Calculated properties

Compound	Symmetry	Functional	Remark	Highest zone-center phonon [cm⁻¹]
ZnSnCl₆	#148	PET-MAD-S 1.6 (machine-learned potential)	without LO-TO splitting	306